Simulation summary

1. Mn2FeO3 in I-4m2, tetragonal, temperature: 300: self-consistent phonons (a learned potential corrected by r2SCAN+U, on DFT's structure as the potential relaxed it when warm) SCPH static frequency of the lowest-lying superlattice phonon at 300 K (ML potential corrected to the r2SCAN+U level) 49 cm^-1, static frequency of the softest cell-doubling phonon at 300 K (SCPH, r2SCAN+U-corrected potential) 74 cm^-1, static frequency of the lowest Γ-point optical phonon at 300 K (SCPH, r2SCAN+U-corrected potential) 129 cm^-1, SCPH static frequency of the lowest Γ-point optical mode (if polar) at 300 K with a machine-learned potential corrected to r2SCAN+U 129 cm^-1, SCPH anharmonicity parameter σ at T = 300 K with an r2SCAN+U-corrected interatomic potential 0.35, SCPH vibrational Helmholtz free energy at T = 300 K (r2SCAN+U-corrected ML potential) 22.8 meV/atom
2. FeAlTiO5 in Cmc21, orthorhombic: r2SCAN+U r²SCAN+U fraction of the positive part of CTE(300 K) compensated by modes with γi < 0 0.00 %, αV/3 (r2SCAN+U, full QHA, 300 K) 5.6 ppm/K
3. ZnIn2GeN4 in Pc: r2SCAN+rVV10 net magnetization 0.00 μB per atom
4. Fe4CoNi in C2/m, monoclinic: r2SCAN meta-GGA ΔEf -0.04 eV/atom
5. Hg3Ta4O12 (11-23) surface in R3m, rhombohedral: r2SCAN meta-GGA surface formation energy 0.70 J/m²
6. (C2H6)(CH4)(HCl)2(PBrF2) in P1, triclinic, (-111) facet: r2SCAN+rVV10 surface formation energy 0.08 J/m²
7. Ca2InGa2GeSi2O12F in P21/m, monoclinic: r2SCAN meta-GGA (remark: or more) highest hole effective mass in any crystal direction 50 m₀
8. Ag2Cr3Hf4Si3O24 in C2, monoclinic: r2SCAN meta-GGA εs 10.0
9. ternary skutterudite Co2Sn3Se3, temperature: 300: Boltzmann equation in PET-MAD, on a structure that the potential relaxed and DFT didn't relative coherence contribution to the lattice thermal conductivity at 300 K (BTE, machine-learned potential) 2.96 %, τ_4ph⁻¹/τ_tot⁻¹ for heat-carrying phonons at T = 300 K (machine-learned potential, Boltzmann equation) 2.3 %, thermal-conductivity-weighted median phonon mean free path at 300 K from the BTE with a machine-learning interatomic potential 135.4 nm, a-axis lattice thermal conductivity at 300 K (BTE, machine-learned potential) 6.40 W/m·K, κL along b at 300 K (BTE, MLIP) 6.40 W/m·K, c-axis lattice thermal conductivity at 300 K from the Boltzmann transport equation with a machine-learned potential 7.20 W/m·K
10. RhNbO4 in I41md, tetragonal: r2SCAN meta-GGA mass density 6.41 g/cm3, energy relative to the most stable decomposition products 12 meV/atom, cohesive energy 5.94 eV/atom
11. AgGaSi2As4 in Pc, monoclinic, temperature: 300, grain: 50: r2SCAN meta-GGA κL along c at 300 K (r2SCAN-BTE) 7.67 W/m·K, fraction of bulk lattice thermal conductivity retained at a grain size of 50 nm at 300 K (r2SCAN) 30 %
12. Ni3PdSi4 (111) surface in Pm, monoclinic, spin-restricted: r2SCAN meta-GGA surface formation energy 1.62 J/m²
13. CsRb4SnP3 in P21/c, monoclinic: r2SCAN+rVV10 mean atomic volume 33.9 Å³/atom
14. MnBi in P63/mmc: r2SCAN meta-GGA mean atomic volume 24.6 Å³/atom
15. ErBiO4 in P2/c: r2SCAN meta-GGA bulk modulus K 145 GPa
16. Li5RhN4 in P4/m, tetragonal: isotropic Eliashberg theory in PBEsol superconducting Tc within the isotropic approximation to Eliashberg theory 3.3 K
17. PtSnSb2 in Immm, orthorhombic: HSE06 hybrid DFT calculated band gap Eg 0.00 eV
18. Sr9HO8 in I4/mmm: r2SCAN+rVV10 mean atomic volume 17.0 Å³/atom
19. Ba3Ru2O10 in Cm, monoclinic: r2SCAN meta-GGA (remark: the magnetic order is undecided) net magnetization 0.09 μB per atom
20. Hf3ON3 in I-43m, cubic: r2SCANh calculated band gap Eg 0.00 eV
21. KVO3 (130) surface in Pbcm, orthorhombic: r2SCAN+U surface formation energy 0.35 J/m²
22. Ta2W3Si10 in I4/mmm, (114) surface: r2SCAN meta-GGA E_vac − EF 4.15 eV
23. Bi2SeS2 in Pnma: r2SCAN meta-GGA bulk modulus K 22 GPa
24. Mg2Be4CN2F2 in I4/mmm: HSE06 hybrid DFT calculated band gap Eg 0.00 eV